GGA-PBEsol gives the Σ9 (114)[1-10] symmetric tilt grain boundary in bcc Mo (pulled along its normal at 0 K with the lateral lattice held, 36-site bicrystal 4.5 Å across at its narrowest with boundaries 14 Å apart, 520 eV cutoff, strain counted from the clean bicrystal's length, tension positive) a normal traction at 0% strain of 0.2 GPa, a normal traction at 3% strain of 10.2 GPa, a normal traction at 6% strain of 18.5 GPa, a normal traction at 9% strain of 24.8 GPa, a normal traction at 12% strain of 29.0 GPa and a normal traction at 13.5% strain of 29.6 GPa.